Compound  Case  Theory  Remark  TS energy shift, covered minus clean surface, gas-referenced [eV]
reaction HCOOH* → HCO* + OH* on Ir(211) precovered with 1.6 (MeCp) per nm²  slab cell with a surface area of 1.82 nm²  r2SCAN+rVV10//rev-vdW-DF2  the same calculation in rev-vdW-DF2 missed its lab check on clean surfaces' barriers; the clean surface's cell may differ in width  -0.01
CoH(PF3)4* + H* -> Co(PF3)4* + H2* on Co/Si-terminated CoSi(100), H precoverage 10.2 per nm²  slab cell with a surface area of 1.56 nm²  rev-vdW-DF2  this method missed its lab check on clean surfaces' barriers; the clean surface's cell may differ in width  0.55
SiH2Cl2* dissociation to SiH2Cl* + Cl* on the (10-12) face of Si-terminated NbSi2 carrying 3.9 N(CH3)2 per nm²  slab cell with a surface area of 1.53 nm²  rev-vdW-DF2  this method missed its lab check on clean surfaces' barriers; the barrier may be far too high, as the path may not begin at the reactant's lowest pose; the layer rearranges into a higher form than its reference, and a lower one may exist; getting through the layer probably has a higher barrier; the saddle is mainly another motion than the bond's breaking; it binds differently on the clean surface; further bonds break past the saddle  0.82
the reaction Si2H6* → 2 SiH3* on Ni-terminated δ-Ni2Si(100) (axes b < a < c) precovered with 13.4 Si per nm²  1.05 nm² cell  optB88-vdW//rev-vdW-DF2  the same calculation in rev-vdW-DF2 missed its lab check on clean surfaces' barriers; the clean surface was searched harder than the layer; it binds differently on the clean surface  2.82
CH3CH(CH3)OH(ad) → CH3C(CH3)OH(ad) + H(ad) on Cp/Rh(111) (Cp precoverage 1.9 × 10¹⁴ cm⁻²)  slab cell with a surface area of 1.57 nm²  r2SCAN+rVV10//rev-vdW-DF2  the same calculation in rev-vdW-DF2 missed its lab check on clean surfaces' barriers; the slab's lower magnetic state isn't used; the clean surface's cell may differ in width  0.21
reaction Ni(tmeda)Cl2* → Ni(tmeda)Cl* + Cl* on Ni/Si-terminated NiSi(111) precovered with 5.2 CH3 per nm²  1.54 nm² cell, tmeda: tetramethylethylenediamine  rev-vdW-DF2  this method missed its lab check on clean surfaces' barriers; DFT didn't follow the whole path; it binds differently on the clean surface  2.48
reaction Al(C2H5)3* → Al(C2H5)2* + C2H5* on Al/Ni-terminated NiAl(110) precovered with 3.0 (EtCp) per nm²  slab cell with a surface area of 1.64 nm²  r2SCAN+rVV10//rev-vdW-DF2  the same calculation in rev-vdW-DF2 missed its lab check on clean surfaces' barriers; it binds differently on the clean surface; the clean surface's cell may differ in width  1.77
the reaction WOCl4* → WCl4* + O* on Si-terminated tetragonal WSi2(112) precovered with 12.1 O per nm²  1.24 nm² cell  rev-vdW-DF2  this method missed its lab check on clean surfaces' barriers; the barrier may be far too high, as the path may not begin at the reactant's lowest pose; the surface itself rearranges; the layer rearranges into a higher form than its reference, and a lower one may exist; may include a further rebuilding of the surface; it binds differently on the clean surface  2.11
reaction Ru(tmm)(CO)3* → Ru(tmm)(CO)2* + CO* on Ru(10-15) precovered with 8.9 NH per nm²  1.69 nm² cell, tmm: trimethylenemethane  rev-vdW-DF2  this method missed its lab check on clean surfaces' barriers; the clean surface's value is doubtful  2.79
the reaction AlH(CH3)2* → AlH(CH3)* + CH3* on Al-terminated γ-TiAl(110) precovered with 10.2 CH3 per nm²  1.37 nm² cell  optB88-vdW//rev-vdW-DF2  the same calculation in rev-vdW-DF2 missed its lab check on clean surfaces' barriers; the layer has a lower arrangement that the search missed; the surface itself rearranges; the layer rearranges into a higher form than its reference, and a lower one may exist; may include a further rebuilding of the surface; it binds differently on the clean surface; the clean surface's value is doubtful  3.68
reaction Pt(CH3)3(Cp)* → Pt(CH3)2(Cp)* + CH3* on Si-terminated PtSi(011) (axes b < a < c) precovered with 17.7 Pt per nm²  slab cell with a surface area of 1.58 nm²  rev-vdW-DF2  this method missed its lab check on clean surfaces' barriers; the barrier may be far too high, as the path may not begin at the reactant's lowest pose; it binds differently on the clean surface  -0.54
the reaction Si2H6* → 2 SiH3* on Si-terminated tetragonal MoSi2(112) precovered with 2.4 (CH3)3CN per nm²  1.65 nm² cell  rev-vdW-DF2  this method missed its lab check on clean surfaces' barriers; the clean surface's cell may differ in width  0.79